r2SCAN+rVV10 run on P-3m1 Mg(OH)2(0001) on P63/mmc Co(0001) (remark: this method missed its lab check) finished: static permittivity of the film's bulk crystal along the normal = 4.10, electronic permittivity of the film's bulk crystal along the normal = 2.56
r2SCAN+rVV10 run on bilayer with MoSeTe on top of WSeS finished: binding energy = 17.68 meV/Å², spacing = 3.658 Å, interface dipole = -0.107 eV
r2SCAN run on H as an interstitial at the interface of Au(001) on GaAs(001), 1.56×10¹⁴ per cm² (remark: a lone dopant may differ; an idealized interface; this method failed its lab check on Si and Ge) finished: energy relative to the main interface site (as an interstitial, in the interior of GaAs) = 1.46 eV, energy relative to the main interface site (as an interstitial, in the interface) = 0.00 eV, energy relative to the main interface site (as an interstitial, in the interior of Au) = 0.52 eV, energy relative to the main interface site (in place of Au, in the interior of Au) = 0.54 eV
r2SCAN+rVV10 run on film of LaYO3(110) on Ba5Ta4O15(0001) finished: work of separation = 1.39 J/m², shortest distance across = 2.48 Å, interface dipole = 0.39 eV
r2SCAN+rVV10 run on film of CsPbF3(110) on ZnSe(110) finished: work of separation = 0.45 J/m², shortest distance across = 1.98 Å, interface dipole = -1.80 eV
r2SCAN+rVV10 run on K(110) on NiSi(210) (MnP structure) finished: work of separation = 1.53 J/m², work of adhesion (at most twice the metal's surface energy) = 0.26 J/m², contact angle = 0 degrees, spacing = 1.81 Å
r2SCAN with HSE06 band edges run on Fe on AlSb(110) (remark: this method failed a lab check: a barrier's change between two contacts on one III–V crystal; this method failed a lab check: a barrier's change between two nitrides or other such compounds on Si or Ge) finished: electron barrier = 0.98 eV, hole barrier = 0.59 eV
r2SCAN+rVV10 run on film of Ba2OTe(001) on Cu2ZnGeS4(001) finished: work of separation = 0.90 J/m², shortest distance across = 2.49 Å, interface dipole = -1.27 eV